Within rev-vdW-DF2, the reaction Pt(CH2CHCH2)2* → Pt(CH2CHCH2)* + CH2CHCH2* on Si-terminated PtSi(011) (axes b < a < c) precovered with 3.8 CH3 per nm² (simulation cell of 1.58 nm² in the surface plane) (remark: this method missed its lab check on clean surfaces' barriers; the layer rearranges into a higher form than its reference, and a lower one may exist; only an estimate, as no saddle converged) is found to have a forward activation barrier from the adsorbed reactant of 0.41 eV, an apparent activation energy relative to the gas-phase reactant of -1.89 eV and a ΔΔE_TS (covered − clean, each vs. gas phase) of 1.43 eV.
Within optB88-vdW//rev-vdW-DF2, decomposition of adsorbed CH3N(CH3)CH2CHN(CH3)CH3 to adsorbed CH3N(CH3)CH2CH and adsorbed N(CH3)2 on Co/Si-terminated CoSi2(110) (remark: the same calculation in rev-vdW-DF2 missed its lab check) is found to have a forward activation barrier from the adsorbed reactant of 0.88 eV.
Within r2SCAN+rVV10//rev-vdW-DF2, the reaction MoCp(CO)2(NO)* → MoCp(CO)(NO)* + CO* on Mo(110) precovered with 6.8 O per nm² (simulation cell of 1.75 nm² in the surface plane) (remark: the same calculation in rev-vdW-DF2 missed its lab check on clean surfaces' barriers; an adsorbed state may be short-lived; the barrier may be too high, as the path starts above the reactants' lowest state) is found to have a forward activation barrier from the adsorbed reactant of 0.85 eV.
Within r2SCAN+rVV10//rev-vdW-DF2, the decomposition of MoBr4* to MoBr3* + Br* over silicon-terminated Mo3Si(110) with preadsorbed iodine (5.9 atoms/nm²) (simulation cell of 1.35 nm² in the surface plane) (remark: the same calculation in rev-vdW-DF2 missed its lab check on clean surfaces' barriers; an adsorbed state may be short-lived) is found to have a forward activation barrier from the adsorbed reactant of 0.62 eV.
Within optB88-vdW//rev-vdW-DF2, CH3CH2OH* → CH3CH2O* + H* on Ru(0001) precovered with 1.3 hfac nm⁻² (1.59 nm² cell, hfac: hexafluoroacetylacetonate) (remark: the same calculation in rev-vdW-DF2 missed its lab check on clean surfaces' barriers; the barrier may be too high, as the path starts above the reactants' lowest state) is found to have a forward activation barrier from the adsorbed reactant of 1.29 eV and a reverse E_a relative to isolated adsorbed products of 1.66 eV.
the reaction CCCHCHO* → CCCHCO* + H* on Rh(100) was studied in r2SCAN+rVV10//rev-vdW-DF2 (remark: the same calculation in rev-vdW-DF2 missed its lab check), where its forward activation barrier from the adsorbed reactant equals 0.60 eV.
the reaction CCHC(CC)CC* → CCHCCC* + C2* on Al/Ru-terminated RuAl(110) was studied in optB88-vdW//rev-vdW-DF2 (remark: the same calculation in rev-vdW-DF2 missed its lab check), where its forward activation barrier from the adsorbed reactant equals 1.15 eV.
the reaction MoI4* → MoI3* + I* on Si-terminated Mo5Si3(110) was studied in optB88-vdW//rev-vdW-DF2 (remark: the same calculation in rev-vdW-DF2 missed its lab check; it probably has a faster way to split; only an estimate, as no saddle converged), where its forward activation barrier from the adsorbed reactant equals 0.42 eV and its apparent activation energy relative to the gas-phase reactant equals -3.17 eV.
Within optB88-vdW//rev-vdW-DF2, the loss of one O atom from adsorbed HCOO to the Pt(111) surface, leaving HCO* and O* (remark: the same calculation in rev-vdW-DF2 missed its lab check) is found to have a forward activation barrier from the adsorbed reactant of 1.59 eV.
Within optB88-vdW//rev-vdW-DF2, SiBr3CH3* → SiBr2CH3* + Br* on Si-terminated ZrSi2(021) (c < a < b) (remark: the same calculation in rev-vdW-DF2 missed its lab check; the saddle is mainly another motion than the bond's breaking) is found to have a forward activation barrier from the adsorbed reactant of 0.21 eV and an apparent activation energy relative to the gas-phase reactant of -0.41 eV.
Within optB88-vdW//rev-vdW-DF2, the reaction Ni(tmeda)Cl2* → NiCl2* + tmeda* on Ni(111) (tmeda: tetramethylethylenediamine) (remark: the same calculation in rev-vdW-DF2 missed its lab check; the barrier may be far too high, as the path may not begin at the reactant's lowest pose; it probably has a faster way to split; only an estimate, as no saddle converged) is found to have a forward activation barrier from the adsorbed reactant of 0.35 eV and an apparent activation energy relative to the gas-phase reactant of -2.00 eV.
Within r2SCAN+rVV10//rev-vdW-DF2, the reaction CH3CNCH(CH2)CH2* → CH2CH(CH2)N* + CH3C* on Al-terminated NiAl(100) (remark: the same calculation in rev-vdW-DF2 missed its lab check) is found to have a forward activation barrier from the adsorbed reactant of 0.67 eV.
the reaction CH3CHCH3* → CH3CCH3* + H* on Al/Cu-terminated θ-CuAl2(101) was studied in optB88-vdW//rev-vdW-DF2 (remark: the same calculation in rev-vdW-DF2 missed its lab check), where its forward activation barrier from the adsorbed reactant equals 1.33 eV.
the reaction ScBr3* → ScBr2* + Br* on Al/Sc-terminated Al3Sc(111) precovered with 16.4 Al per nm² (1.16 nm² cell) was studied in RPBE//rev-vdW-DF2 (remark: the surface itself rearranges; the barrier may be too high, as the path starts above the reactants' lowest state), where its forward activation barrier from the adsorbed reactant equals 0.93 eV.
the reaction SiCl* → Cl* + Si* on Si-terminated NbSi2(10-12) precovered with 3.9 N per nm² (simulation cell of 1.53 nm² in the surface plane) was studied in r2SCAN+rVV10//rev-vdW-DF2 (remark: the same calculation in rev-vdW-DF2 missed its lab check on clean surfaces' barriers; the surface itself rearranges; the layer has a lower arrangement that the search missed; the search may have missed a lower arrangement of the layer), where its forward activation barrier from the adsorbed reactant equals 0.61 eV.
Within RPBE//rev-vdW-DF2, the splitting of surface-bound MoO2Br2 into adsorbed MoO2Br and one bromine adatom on the silicon-terminated (112) face of tetragonal MoSi2 precovered with 5.6 iodine atoms per square nanometer (simulation cell of 1.24 nm² in the surface plane) (remark: the surface itself rearranges; the layer rearranges into a higher form than its reference, and a lower one may exist; the search may have missed a lower arrangement of the layer; the reactant is unbound in this method, so this means little) is found to have a forward activation barrier from the adsorbed reactant of 1.16 eV.
Al(CH3)3* → Al(CH3)2* + CH3* on Al/Rh-terminated RhAl(110) with 15.8 Rh/nm² preadsorbed (simulation cell of 1.01 nm² in the surface plane) was studied in optB88-vdW//rev-vdW-DF2 (remark: the same calculation in rev-vdW-DF2 missed its lab check on clean surfaces' barriers; a bond is so stretched that an adsorbate may be little more than its pieces; an adsorbed state may be short-lived; it may split as it lands; only an estimate, as no saddle converged; further bonds break past the saddle), where its forward activation barrier from the adsorbed reactant equals 0.08 eV.
the dissociation of Ir(acac)3* into Ir(acac)2* and acac* on Ir(211) with 5.5 preadsorbed H atoms per nm² (1.82 nm² cell, acac: acetylacetonate) was studied in rev-vdW-DF2 (remark: this method missed its lab check on clean surfaces' barriers; DFT didn't follow the whole path), where its forward activation barrier from the adsorbed reactant equals 1.21 eV.
the reaction CH3C(O)CHC(CH2)O* → CH3C(O)CHCCH2* + O* on Si-terminated IrSi(011) (axes b < a < c) precovered with 2.5 OH per nm² (simulation cell of 1.57 nm² in the surface plane) was studied in RPBE//rev-vdW-DF2, where its forward activation barrier from the adsorbed reactant equals 1.06 eV, its reverse E_a relative to isolated adsorbed products equals 0.23 eV and its ΔΔE_TS (covered − clean, each vs. gas phase) equals -0.08 eV.
Within optB88-vdW//rev-vdW-DF2, the reaction Ni(acac)2* → Ni(acac)* + acac* on Ni/Si-terminated NiSi(111) precovered with 2.6 N(CH3)2 per nm² (1.54 nm² cell, acac: acetylacetonate) (remark: the same calculation in rev-vdW-DF2 missed its lab check on clean surfaces' barriers; the layer rearranges into a higher form than its reference, and a lower one may exist; an adsorbed state may be short-lived; a lower path may have been missed; DFT didn't follow the whole path) is found to have a forward activation barrier from the adsorbed reactant of 0.00 eV.
the reaction AlH(CH3)2* → Al(CH3)2* + H* on Al-terminated Al3Ti(110) precovered with 15.0 F per nm² (1.4 nm² cell) was studied in rev-vdW-DF2 (remark: this method missed its lab check on clean surfaces' barriers; the surface itself rearranges; an adsorbed state may be short-lived; the layer has a lower arrangement that the search missed; the saddle has no imaginary mode on a rigid slab; may include a further rebuilding of the surface), where its forward activation barrier from the adsorbed reactant equals 0.21 eV.
Within RPBE//rev-vdW-DF2, the reaction Zr(MeCp)2* → Zr(cyclo[C(CH3)CHCCHCH])(MeCp)* + H* on Al-terminated D023-ZrAl3(110) (remark: the barrier may be too low, as DFT didn't follow the whole path) is found to have a forward activation barrier from the adsorbed reactant of 0.82 eV.
the reaction SiH2SiH2* → 2 SiH2* on Si-terminated HfSi(210) (axes b < c < a) was studied in optB88-vdW//rev-vdW-DF2 (remark: the same calculation in rev-vdW-DF2 missed its lab check), where its forward activation barrier from the adsorbed reactant equals 0.87 eV.
decomposition of adsorbed Hf(HF)(NH)F3 to adsorbed Hf(NH)F3 and adsorbed HF on Hf/N-terminated HfN(100) was studied in r2SCAN+rVV10//rev-vdW-DF2 (remark: the same calculation in rev-vdW-DF2 missed its lab check; freeing the products takes more than this barrier; a reactant or product has no intact minimum), where its forward activation barrier from the adsorbed reactant equals 0.45 eV.